DFT results

Al2AsBP2 (Imm2), (100) face, film thickness 3.7 Å | DFT (r2SCAN) | ⟨d_NN⟩: 2.055 angstrom | distance between the top and bottom atomic planes of the slab: 2.298 angstrom | minimum interatomic distance: 1.923 angstrom